We ran r2SCAN meta-GGA on the Zn_Au defect in orthorhombic AuF2 (gold fluoride) (space group Cmce) (1 out of 8) and found that its density of states N(E) averaged over approximately EF ± 0.4 eV is 0.337 states/eV per atom.
We ran TM on tetragonal Zr2Si (zirconium silicide) (space group I4/mcm) and found that its density of states N(E) averaged over approximately EF ± 0.4 eV is 0.591 states/eV per atom.